Computed values

At the r2SCAN on HSE06 geometries level, a complex of a carbon vacancy and an aluminum substitutional (VC–AlC) in cubic carbon (C) [Fd-3m] (charge -1, spin 1, about D3d symmetry, nucleus: C with 3 C at 1.51 to 1.52 Å and 1 Al at 2.02 Å, with the most spin, mean of 6 alike) (remark: in a test radical the isotropic part was over 25% off the all-electron value) shows an isotropic ¹³C hyperfine coupling constant of 46.3 MHz and an anisotropic ¹³C HFC A_aniso (A∥ = A_iso + 2A_aniso) of 13.2 MHz. At the DFT-HSE06 level, Ge on Si's site next to O on C's site in 4H-SiC [P63mc] (4H polytype, charge +1, spin 1/2, on the hexagonal site of C and the quasi-cubic site of Si, about Cs symmetry, nucleus: C with 3 Si at 1.86 to 1.87 Å and 1 Ge at 1.93 Å, 1.93 Å from the atom with the most spin) shows an isotropic ¹³C hyperfine coupling constant of 11.8 MHz, an anisotropic ¹³C HFC A_aniso (A∥ = A_iso + 2A_aniso) of 5.34 MHz, a Voronoi spin population of the atom of 0.057 electrons, an atomic s spin population ρ_s (PAW sphere) of 0.002 electrons and a p-orbital spin population in the atom's PAW sphere of 0.022 electrons.